| compound | space group | system | method | remark | result |
|---|---|---|---|---|---|
| Mn2Co3PtNi2 | Pmm2 | - | PBEsol+DMFT | - | max. long-lived d moment (PM state) 3.486 μ_B; largest instantaneous d-electron local moment 3.666 μ_B |
| Ca3Ta2O3Se4 | P63 | on the lattice of Ca3Ta2O3S4 | HSE12s | - | calculated band gap E_g 0.00 eV |
| Ru3Ni3Ge2Si2 | Cm | +1% biaxial strain in the (010) plane | PBEsol | - | volume 13.7 A^3/atom |
| Sr₂CaCoS₆ | P2₁/c | - | PBEsol | - | isotropic aggregate V_P 4.645 km/s; transverse elastic wave velocity in the polycrystal 2.337 km/s; θ_D from the mean sound velocity 282.7 K |
| Sn₄CdSe₂Te₃ | R3m | - | MACE-MPA-0 (machine-learned potential) | - | shear modulus (VRH average) 13.06 GPa; Young's modulus E in the Hill approximation 34.65 GPa; elastic stiffness coefficient c11 55.49 GPa; elastic stiffness coefficient c12 29.23 GPa; elastic stiffness coefficient c13 24.18 GPa; elastic stiffness coefficient c33 39.59 GPa |
| Fe₂Ni₇ | P-62m | - | EAM (force field) | - | volume 11.2 A^3/atom |
| Rb2SrCaAsP | Pm | +3% uniaxial strain along [100] | r2SCAN | - | CBM effective mass 0.26 mₑ |
| perovskite SrBiO₃ | - | +3% biaxial strain in (010), no Poisson relaxation | PBEsol | - | strong optical absorption onset E_onset at 10 μm⁻¹ 1.023 eV; reflectance R at λ = 589 nm 18.99 %; real part of the complex refractive index at 589 nm 2.444; 589 nm extinction coefficient 0.455; real part of the complex refractive index at 193 nm 1.450; 193 nm extinction coefficient 1.314 |
| LiFeBr₂I₂ | C2 | (001) biaxial strain, ε = +1.5% | WC | - | maximum site-projected spin moment 3.530 μ_B |
| HfTa₃CN₂ | Imm2 | - | PET-OMAD-S (machine-learned potential) | - | shear modulus (VRH average) 146.8 GPa; Young's modulus E in the Hill approximation 373.2 GPa; ν (Hill average) 0.271; isotropic aggregate V_P 5.591 km/s; transverse elastic wave velocity in the polycrystal 3.134 km/s; θ_D from the mean sound velocity 452.5 K |
| Cu₃GeO₄ | I-42m | - | r²SCAN+rVV10 | - | DOS within ~0.2 eV of E_F 0.563 states/eV per atom; spin polarization ratio near the Fermi energy -96.10 %; maximum site-projected spin moment 0.327 μ_B |
| UFe5Si3 | P4/mmm | - | WC | doubtful | DOS within ~0.2 eV of E_F 0.910 states/eV per atom; spin polarization ratio near the Fermi energy -37.28 %; maximum site-projected spin moment 2.267 μ_B |
| SnAs4Se7 | P-3m1 | on the lattice of SnSb4Se7 | LDA (VWN) | - | DOS within ~0.4 eV of E_F 0.313 states/eV per atom |
| BaCaPt | P4/nmm | - | r2SCAN | - | B_0 36 GPa |
| Ta₃W₂Mo₃ | Pmmm | +2% biaxial strain in (001), no Poisson relaxation | r2SCAN | - | DOS within ~0.2 eV of E_F 0.521 states/eV per atom; E_strained − E_unstrained 23.76 meV per atom; avg. in-plane stress (+ = tension) 11.18 GPa |
| In₈C₄S₂TeSe | Imm2 | - | HSE06 | doubtful: it includes the strain energy of another functional's geometry | formation energy from the elements 0.49 eV atom⁻¹ |